{"formula": "triclinic Hf2S3Zr4", "sg": "P-1, No. 2", "xc": "AM05", "density of states within about 0.4 eV of the Fermi level [states/eV per atom]": 0.454}
{"formula": "rhombohedral Ca4Ge3Pt4Si", "sg": "R3, No. 146", "xc": "PBEsol", "density of states within about 0.4 eV of the Fermi level [states/eV per atom]": 0.309, "shear modulus (Hill average) [GPa]": 11.47, "Young's modulus (Hill average) [GPa]": 32.89, "highest zone-centre vibration of the computed cell [cm⁻¹]": 420.2, "energy of mixing from CaPtSi and CaPtGe in the P213 structure [meV/atom]": -2.645, "Poisson's ratio (Hill average)": 0.433}
{"formula": "orthorhombic PtSi", "case": "In dopant on a Pt site (InPt), 1 out of 16", "xc": "PBEsol", "density of states within about 0.4 eV of the Fermi level [states/eV per atom]": 0.276}
{"formula": "cubic Hf6PtSn", "sg": "Pm-3, No. 200", "xc": "HSE06", "density of states within about 0.4 eV of the Fermi level [states/eV per atom]": 0.640}
{"formula": "orthorhombic AsSi2Zr5", "sg": "Fmmm, No. 69", "case": "W dopant on a Zr site (WZr) (4-fold site), 1 out of 20", "xc": "HISS", "density of states within about 0.4 eV of the Fermi level [states/eV per atom]": 0.549}
{"formula": "trigonal CoFe2O9Sr3", "sg": "P-3m1, No. 164", "xc": "SOGGA", "density of states within about 0.4 eV of the Fermi level [states/eV per atom]": 0.349, "spin polarisation near the Fermi level [%]": -52.18, "largest spin moment on one atom [μB]": 2.668}
{"formula": "Nb5Ru", "sg": "C2/m", "case": "Mo substituting for Nb (site 1 of 3), 1 in 20", "xc": "r2SCAN", "density of states within about 0.4 eV of the Fermi level [states/eV per atom]": 0.774}
{"formula": "Ir6SnGe", "sg": "I-42m", "xc": "PBEsol", "density of states within about 0.4 eV of the Fermi level [states/eV per atom]": 0.690}